tetragonal PbTiO3, +1.6% uniaxial strain parallel to [110]; DFT (PBE) (remark: doubtful); mean electron effective mass: 0.81 electron masses
MgZnTe2 (space group P3m1), +2.4% biaxial strain in the (0001) plane, other dimensions held; GLLB-SC; mean electron effective mass: 0.15 electron masses
AlGaP2 (space group P3m1), -1% biaxial strain in the (0001) plane; PBE+D4; mean electron effective mass: 0.29 electron masses
tin hafnium zirconium oxide Sn3HfZr2O9 (space group Cmmm); DFT (PBEsol); mean electron effective mass: 0.26 electron masses
calcium lead zirconium oxide CaPbZr2O6 (space group Pmm2); DFT (PBE); mean electron effective mass: 0.65 electron masses
ordered Mo0.25W0.75S2 (space group Imm2), under biaxial strain of -1.6% in the (001) plane; PBE+D3(BJ) (remark: doubtful); mean electron effective mass: 0.50 electron masses
lanthanum scandium aluminum oxide La2ScAlO6 (space group I4/m), +2% uniaxial strain parallel to [100]; DFT (PBEsol); mean electron effective mass: 0.69 electron masses
Mg2Zn2SeTe3 (space group Pm), under biaxial strain of +2% in the (001) plane; DFT (PBEsol); mean electron effective mass: 0.10 electron masses
orthorhombic GeS, under biaxial strain of -1.5% in the (100) plane, other dimensions fixed; rev-vdW-DF2; mean electron effective mass: 0.24 electron masses
TiSiC2 (space group P3m1); DFT-LDA; mean electron effective mass: 0.86 electron masses
orthorhombic tridymite (SiO2) (space group C2221); DFT (PBEsol); mean electron effective mass: 0.55 electron masses [experimental value: SiO2 (amorphous): electron mass = 0.5 m_e (film, tunnelling effective mass, thermally grown thin oxide, Fowler-Nordheim tunnelling)]
Cs2AgSbCl6 double perovskite (space group Fm-3m), [110], [001] shear strain component = +3.6%; DFT (PBEsol) (remark: doubtful); mean electron effective mass: 0.35 electron masses
calcium iodide CaI2 (space group Pnnm); DFT (r2SCAN); mean electron effective mass: 0.64 electron masses
InGaAl4N6 (space group P3m1), at 7.5 GPa; DFT (PBEsol); mean electron effective mass: 0.33 electron masses
indium sulfide InS (space group C2/m), under biaxial strain of -0.5% in the (001) plane; PBE+D3(BJ); mean electron effective mass: 0.28 electron masses [experimental value: unstrained InS (orthorhombic, Pnnm): electron mass = 0.4 m_e]
cubic LaAlO3, +3% uniaxial strain parallel to [110]; PBE+D4; mean electron effective mass: 0.55 electron masses
bismuth scandium oxide BiScO3 (space group P3m1); DFT (PBE); mean electron effective mass: 0.32 electron masses
cadmium tin oxide CdSnO2 (space group P4/nmm), pressure: 1 GPa; rVV10; mean electron effective mass: 0.59 electron masses
gallium aluminum arsenide GaAl2As3 (space group Imm2); DFT-LDA (remark: doubtful); mean electron effective mass: 0.32 electron masses
Mg3Zn5SSe7 (space group Pm), under biaxial strain of -3% in the (010) plane; DFT (PBE); mean electron effective mass: 0.14 electron masses
Zn3O2S (space group Imm2), pressure: 3 GPa; DFT (PBEsol); mean electron effective mass: 0.12 electron masses
Mg2PI (space group R3m); PBE+D3; mean electron effective mass: 0.19 electron masses
GaGe2SbS5, 2D slab, using the ScGe2SbS5 cell parameters; DFT (PBEsol); mean electron effective mass: 0.19 electron masses
tantalum oxide Ta2O5 (space group Cmmm); SCAN (remark: doubtful); mean electron effective mass: 0.43 electron masses